DFT results

## zinc blende CdS, W replacing Cd, using elemental reference phases for the atomic chemical potentials
HSE06 hybrid DFT results
remark: a hybrid suits this metal reservoir poorly; not checked against measurements
energy of defect formation with the Fermi level at the gap centre: 2.20 eV
favored charge state for the Fermi level at the gap center: 2 e
defect formation energy ΔHD,q (q = +4, EF = EV): -0.31 eV
defect formation energy ΔHD,q (q = +3, EF = EV): -0.22 eV
defect formation energy ΔHD,q (q = +2, EF = EV): 0.09 eV
defect formation energy ΔHD,q (q = +1, EF = EV): 1.88 eV